First-principles data

CaSnS2 (P4/mmm) by HSE06 (remark: doubtful) → structural energy difference relative to the P21/m form -17.55 meV per atom